According to OFR2, monoclinic intermetallic Nb2AlGa (P2/c) (remark: doubtful: it includes the strain energy of another functional's geometry) has an E_form of -0.30 eV per atom.
At the r²SCAN level, cubic strontium nickel oxide (SrNi3O4) (Pm-3n) shows an E_form of -1.48 eV per atom.
At the SCAN level, tetragonal K2NaTiOF5 (I4mm) (remark: doubtful: it includes the strain energy of another functional's geometry) shows an E_form of -3.33 eV per atom.
At the DFT-LDA level, Nb4Mn4Ni4Tl3Ga (P-43m) (remark: not the ground state; doubtful) shows an E_form of 0.15 eV per atom.